cadmoselite (cadmium(II) selenide), at 300 K / r2SCAN+rVV10 / median mean free path (MFP) of heat-conducting phonons: 71 nm / median group velocity of heat-carrying phonons: 1.5 km/s / median relaxation time of heat-carrying phonons: 39 ps
CaFe₂O₇B₂ in R32, No. 155 / r2SCAN+U and HSE06 / effective e33 along the optimum direction: 0.31 C m⁻² / effective d33 along the optimum direction: 4.5 pC/N / largest shear component of the piezoelectric strain tensor: 13.5 pC/N / magnitude of the hydrostatic piezoelectric coefficient dh: 0.0 pC/N / maximum longitudinal g coefficient: 76.2 mV m/N / largest squared thickness coupling factor: 1.1 %
defect chalcopyrite HgAl2Se4 in I-4, holes / r2SCAN + SOC / maximum power factor divided by relaxation time at 300 K: 22 ×10¹⁰ W/(m K² s) / maximum power factor divided by relaxation time at 600 K: 39 ×10¹⁰ W/(m K² s) / maximum power factor divided by relaxation time at 900 K: 44 ×10¹⁰ W/(m K² s)
Zr₃PrF₁₅ in R3m, No. 160 / HSE06 hybrid DFT / high-frequency dielectric constant: 2.33 / RI: 1.53 / optical anisotropy Δn: 0.001 / reflectance in the transparent region below the gap: 0.043 / electronic polarizability αe: 20.0 Å³ per formula unit
NdHO in P4/nmm / r2SCAN meta-GGA (remark: without LO-TO splitting) / maximum zone-center phonon frequency (no LO-TO splitting): 1089 cm^-1
Ir₂Si in Pnma, No. 62 / r2SCAN meta-GGA / room-temperature resistivity: 46 μΩ cm
AlBa₂LiS₄ in P2₁/m, No. 11 / r2SCAN+rVV10 / cV(298 K): 0.410 J g⁻¹ K⁻¹
Pb₂SrO₂Se in P2₁/m, No. 11, at 600 K / r2SCAN meta-GGA / median mean free path (MFP) of heat-conducting phonons: 2.8 nm / median group velocity of heat-carrying phonons: 1.6 km/s / median relaxation time of heat-carrying phonons: 2.8 ps
Hg₂GeSe₄ in I4̄, No. 82, hole-type charge carriers / HSE06 + SOC / thermoelectric power (TEP) at 900 K with doping of 1e+18 per cubic centimetre: 683 uV/K / thermoelectric power (TEP) at 900 K with doping of 1e+19 per cubic centimetre: 490 uV/K / thermoelectric power (TEP) at 900 K with doping of 1e+20 per cubic centimetre: 300 uV/K / thermoelectric power (TEP) at 900 K with doping of 1e+21 per cubic centimetre: 147 uV/K
InSb₃F₁₈ in P3̄c1, No. 165 / r2SCAN+rVV10 and r2SCAN / Fröhlich α (electrons): 4.26 / polaron binding energy E_pol (electron): 182 meV / polaron-renormalized electron effective mass: 2.1 mₑ / hole Fröhlich parameter αh: 15.4 / effective longitudinal optical phonon frequency: 40 meV
ordered Ba₁.₅Sr₀.₅Ge in Ibam, No. 72, n-type carriers / HSE06 + SOC / thermoelectric power (TEP) at 600 K with doping of 1e+18 per cubic centimetre: -171 uV/K / thermoelectric power (TEP) at 600 K with doping of 1e+19 per cubic centimetre: -209 uV/K / thermoelectric power (TEP) at 600 K with doping of 1e+20 per cubic centimetre: -99 uV/K / thermoelectric power (TEP) at 600 K with doping of 1e+21 per cubic centimetre: -74 uV/K
ordered ZnGe₀.₅Si₀.₅N₂ in I4̄, No. 82 / r2SCAN meta-GGA (remark: signs depend on the cell's orientation) / piezoelectric coefficient e14: 0.44 C m⁻² / piezoelectric coefficient e15: -0.01 C m⁻² / piezoelectric coefficient e31: -0.03 C m⁻² / piezoelectric coefficient e36: 0.33 C m⁻²
LiAlC₂N₄ in Pbcn, No. 60 / r2SCAN meta-GGA / mean Li on-site force constant: 36 N/m / mean Al on-site force constant: 254 N/m / mean C on-site force constant: 936 N/m / mean N on-site force constant: 555 N/m
AgPO4 in C2/c / HSE06 hybrid DFT / high-frequency dielectric constant: 4.46 / RI: 2.11 / optical anisotropy Δn: 0.333 / reflectance in the transparent region below the gap: 0.128 / electronic polarizability αe: 10.5 Å³ per formula unit
ZnYAsO in P4/nmm, No. 129, at 300 K / r2SCAN meta-GGA / wavenumber below which modes carry 50% of the heat in a polycrystal with 100 nm grains: 88 cm^-1 / wavenumber below which modes carry 90% of the heat in a polycrystal with 100 nm grains: 419 cm^-1
MnSiF₆ (manganese fluosilicate) in R3̄, No. 148 / r2SCAN+U / root-mean-square displacement of Mn along one axis at 298 K: 0.096 Å / root-mean-square displacement of Si along one axis at 298 K: 0.085 Å / root-mean-square displacement of F along one axis at 298 K: 0.120 Å